* aqueous [Ag(OH)(H2O)] complex, linear, singlet: B3LYP-D4/C-PCM with no outer waters d(O–H) of the most positively charged hydrogen 0.972 Å, ZPVE 93.8 kJ/mol, number of atoms coordinated to Ag 2